{"formula": "reaction Ir(hfac)(CO)2* → Ir(CF3C(O)CC(CF3)O)(CO)2* + H* on Ir(111)", "case": "hfac: hexafluoroacetylacetonate", "xc": "r2SCAN+rVV10//rev-vdW-DF2", "remark": "this method puts whole depositions too far uphill", "ΔEr (each adsorbed species calculated separately) [eV]": -0.16}